DFT results

B2 erbium monoantimonide / r2SCAN+rVV10 / D(EF) with spin-orbit interaction 0.39 per eV per atom
Ba2NiTe2F2 (P-4m2, tetragonal) / r2SCAN meta-GGA / D(EF) with spin-orbit interaction 0.43 per eV per atom
FePt8Ga2 (C2/m, monoclinic) / r2SCAN meta-GGA / D(EF) with spin-orbit interaction 0.72 per eV per atom
SrCuTe2Se4 (I-42m, tetragonal) / r2SCAN+rVV10 / D(EF) with spin-orbit interaction 0.38 per eV per atom
Li4Ba2InSb3 (P-4m2) / r2SCAN+rVV10 / D(EF) with spin-orbit interaction 0.33 per eV per atom
CdBiSb (P3m1, trigonal) / r2SCAN+rVV10 / D(EF) with spin-orbit interaction 0.42 per eV per atom
Ca3La3Pt4 (Amm2) / r2SCAN meta-GGA / D(EF) with spin-orbit interaction 0.74 per eV per atom / SOC-corrected cohesive energy 4.80 eV/atom
Pr3Os2O10 (C2/m) / r2SCAN meta-GGA (remark: 4f levels left out) / D(EF) with spin-orbit interaction 0.23 per eV per atom
Ca3OsN3 (Cmcm, orthorhombic) / r2SCAN meta-GGA / D(EF) with spin-orbit interaction 0.24 per eV per atom / SOC-corrected cohesive energy 4.94 eV/atom
Ag2PbRuBr8 (P2/m, monoclinic) / r2SCAN+rVV10 / D(EF) with spin-orbit interaction 0.33 per eV per atom
Rh4SnSb (Cmcm, orthorhombic) / r2SCAN meta-GGA / D(EF) with spin-orbit interaction 0.70 per eV per atom
PbGeSbO6 (P-31c, trigonal) / r2SCAN meta-GGA / D(EF) with spin-orbit interaction 0.24 per eV per atom
YPd3Au9 (C2/m) / r2SCAN meta-GGA / D(EF) with spin-orbit interaction 0.31 per eV per atom
Ca2CuAuN (P21/m, monoclinic) / r2SCAN meta-GGA / D(EF) with spin-orbit interaction 0.50 per eV per atom
PuPtGe (Imm2, orthorhombic) / r2SCAN meta-GGA / D(EF) with spin-orbit interaction 0.81 per eV per atom
Ca5PtAg4 (P4/mmm, tetragonal) / r2SCAN meta-GGA / D(EF) with spin-orbit interaction 0.65 per eV per atom